Computed values

nitrided SiO2 on Si(001), Si dangling bond (backed by three Si, a model of the Pb1 centre) with added F near the interface, 0.6 Å into the Si from interface 2
functional: r²SCAN
remark: one site in one model; shallow levels aren't counted; a lower structure may be missing
charge state of lowest formation energy over the whole Si band gap: 0.00 e